DFT-r2SCAN gives Sc4CuAuAg6 [I4mm] an E_f of -0.4 eV per atom.